1. Ta2S3 (space group P6322): r²SCAN lattice parameter a 5.736 Å, lattice constant c 12.57 Å
2. Ti₃HfC₂N₂ (space group Pmmm, no. 47), O on the N site (next to 2 Hf and 4 Ti), dopant: O, 25%: vdW-DF-cx D(E) averaged from about 0.4 eV below to about 0.4 eV above EF 0.286 states/eV per atom
3. Ca₄S₃ (10-11) (space group R-3m, no. 166), 10.2-Å-thick slab: HSEsol D(E) averaged from about 0.2 eV below to about 0.2 eV above EF 0.232 states/eV per atom
4. HfMoAs (space group P31m), neutral O interstitial, 27-atom cell, from the pure elements: WC (remark: doubtful: it includes the strain energy of another functional's geometry) defect formation energy -1.93 eV
5. CdRb₂CsF₅ (space group Immm, no. 71): SevenNet-l3i5 (machine-learned potential) θD^el 203.0 K
6. MnO₂ (manganese(IV) oxide) (space group I4/m, no. 87), (110) facet, 13.7-Å-thick slab: HSE (remark: not the ground state) valence band maximum below the vacuum level 8.52 eV
7. MnTe4 (space group P4/mcc): PBEsol+SOC (remark: not the ground state) computed E_gap 0.00 eV
8. CrPd2Au (space group P4/mmm), Mo substituting for Cr, 1 in 8: r²SCAN lattice parameter a 4.001 Å, lattice constant c 3.861 Å, average distance from the impurity site to the 12 nearest atoms 2.765 Å, change in average atomic volume 0.095 %
9. Al₂InIr₃ (space group P4/mmm, no. 123): WC D(E) averaged from about 0.2 eV below to about 0.2 eV above EF 0.288 states/eV per atom
10. AuI (aurous iodide) (space group Fddd, no. 70), Cl on the I site, sublattice concentration 1/16: r2SCAN+rVV10 lattice parameter a 9.032 Å, unit-cell edge length b 9.562 Å, lattice constant c 12.40 Å, average distance from the impurity site to the 2 nearest atoms 2.324 Å, change in average atomic volume -2.018 %
11. Li7TaO6 (space group R3): HSE computed largest energy gap near the Fermi level 6.046 eV, computed occupied-unoccupied gap 6.046 eV
12. VCoPtPd (space group I-4m2), (100) surface, 7.5 Å film: SevenNet-l3i5 (machine-learned potential) surface energy γ 1.91 J m⁻²